compound	system	method	remark	calculated smallest valence-to-conduction band gap at the same k-point [eV]
GeGaSbTe4	sheet, +2.4% biaxial strain in its plane	PBE	doubtful: the gap is so narrow that the bands may be crossed or inverted	0.461